Calculated properties

Compound & Space group & System & Method & Remark & Result \\
\hline
Zr$_{2}$HfSc (001) & Pnma, orthorhombic & d$_{slab}$ = 6.4 Å & r2SCAN+SOC & - & density of states N(E) averaged over approximately E$_{F}$ ± 0.2 eV 1.018 states/eV per atom \\
InSn2Te4 & I-42d & (110) surface, 7.4 Å film & MS-PBEl & - & density of states N(E) averaged over approximately E$_{F}$ ± 0.2 eV 0.384 states/eV per atom \\
IrSr$_{2}$ & - & (110) film, ~8 Å thick, outermost Ir replaced by Pt & PBEsol & doubtful & density of states N(E) averaged over approximately E$_{F}$ ± 0.2 eV 0.580 states/eV per atom \\
cobalt monogermanide & Pnma, orthorhombic & - & r2SCAN+rVV10 & doubtful: a missing or small moment may come from starting with too little spin, or none & density of states N(E) averaged over approximately E$_{F}$ ± 0.2 eV 0.721 states/eV per atom \\
AlFe$_{5}$V$_{4}$ (110) & P4/mmm, tetragonal & d$_{slab}$ = 4.0 Å & r2SCAN & doubtful & density of states N(E) averaged over approximately E$_{F}$ ± 0.2 eV 0.650 states/eV per atom; spin polarisation in the vicinity of the Fermi level -15.70 %; highest spin magnetic moment among all atomic sites 2.648 μ_B \\
HfTiNbN3 & P3m1 & (11-20) surface, 9.3 Å film & r2SCAN & - & density of states N(E) averaged over approximately E$_{F}$ ± 0.2 eV 0.446 states/eV per atom \\
In$_{4}$Rh$_{3}$ (0001) & R$\bar{3}$m, rhombohedral & d$_{slab}$ = 7.2 Å & vdW-DF-cx & - & density of states N(E) averaged over approximately E$_{F}$ ± 0.2 eV 0.601 states/eV per atom \\
SnRuSc$_{2}$ & P4/mmm, tetragonal & - & vdW-DF-cx & doubtful & density of states N(E) averaged over approximately E$_{F}$ ± 0.2 eV 0.340 states/eV per atom \\
Ga$_{3}$ZnCa (100) & I$\bar{4}$m2, tetragonal & d$_{slab}$ = 8.3 Å & r2SCAN & - & density of states N(E) averaged over approximately E$_{F}$ ± 0.2 eV 0.352 states/eV per atom \\
Mo$_{8}$Nb (110) & I4/mmm, tetragonal & d$_{slab}$ = 20.0 Å & r2SCAN+D3(BJ) & - & density of states N(E) averaged over approximately E$_{F}$ ± 0.2 eV 0.639 states/eV per atom \\
PdBaAs & - & (11-20) film, ~9 Å thick, outermost Pd replaced by Pt & rev-vdW-DF2 & - & density of states N(E) averaged over approximately E$_{F}$ ± 0.2 eV 0.806 states/eV per atom \\
In$_{3}$PtBa (100) & P4/nmm, tetragonal & d$_{slab}$ = 4.8 Å & HSE06 & doubtful & density of states N(E) averaged over approximately E$_{F}$ ± 0.2 eV 0.448 states/eV per atom \\
Ni$_{5}$Fe$_{2}$ (100) & C2/c, monoclinic & d$_{slab}$ = 10.9 Å & HSE12s & - & density of states N(E) averaged over approximately E$_{F}$ ± 0.2 eV 0.235 states/eV per atom; spin polarisation in the vicinity of the Fermi level -14.10 %; highest spin magnetic moment among all atomic sites 3.576 μ_B \\
Ga$_{4}$Ag$_{5}$ (110) & I4/mmm, tetragonal & d$_{slab}$ = 14.0 Å & HSE06 & doubtful & density of states N(E) averaged over approximately E$_{F}$ ± 0.2 eV 0.269 states/eV per atom \\
Al$_{2}$Ga$_{4}$Ag$_{2}$Mg$_{3}$ (10$\bar{1}$0) & P$\bar{3}$m1, trigonal & d$_{slab}$ = 7.6 Å & r2SCAN+D4 & - & density of states N(E) averaged over approximately E$_{F}$ ± 0.2 eV 0.377 states/eV per atom \\
Rh3In & I4/mmm & (100) surface, 5.9 Å film & HISS & - & density of states N(E) averaged over approximately E$_{F}$ ± 0.2 eV 0.691 states/eV per atom \\
Ni$_{6}$Pd$_{2}$Fe (001) & C2/m, monoclinic & d$_{slab}$ = 10.8 Å & HISS & doubtful: the run may have ended in a false, metastable or unconverged electronic or spin state & density of states N(E) averaged over approximately E$_{F}$ ± 0.2 eV 0.169 states/eV per atom; spin polarisation in the vicinity of the Fermi level 29.85 %; highest spin magnetic moment among all atomic sites 3.429 μ_B \\
rock-salt yttrium antimonide (001) & - & d$_{slab}$ = 9.2 Å & HSE06 & - & density of states N(E) averaged over approximately E$_{F}$ ± 0.2 eV 0.045 states/eV per atom \\
CuAuPd$_{3}$ (001) & C2/c, monoclinic & d$_{slab}$ = 6.7 Å & BLYP & - & density of states N(E) averaged over approximately E$_{F}$ ± 0.2 eV 1.256 states/eV per atom \\
BiInCuCo (010) & Pmc2$_{1}$, orthorhombic & d$_{slab}$ = 5.5 Å & HISS & - & density of states N(E) averaged over approximately E$_{F}$ ± 0.2 eV 0.254 states/eV per atom; highest spin magnetic moment among all atomic sites 1.919 μ_B \\
InNiNb$_{4}$C$_{2}$ (11$\bar{2}$0) & P$\bar{6}$m2, hexagonal & d$_{slab}$ = 6.2 Å & HSE06 & - & density of states N(E) averaged over approximately E$_{F}$ ± 0.2 eV 0.426 states/eV per atom \\
Ta2W3 & P4/mmm & (110) surface, 9.0 Å film & optB88-vdW & - & density of states N(E) averaged over approximately E$_{F}$ ± 0.2 eV 0.723 states/eV per atom \\
SrRh2B2 & Fddd & - & vdW-DF3-opt1 & - & density of states N(E) averaged over approximately E$_{F}$ ± 0.2 eV 0.207 states/eV per atom \\
AlAuNiHf (10$\bar{1}$0) & P$\bar{3}$m1, trigonal & d$_{slab}$ = 11.0 Å & r2SCAN & - & density of states N(E) averaged over approximately E$_{F}$ ± 0.2 eV 0.578 states/eV per atom \\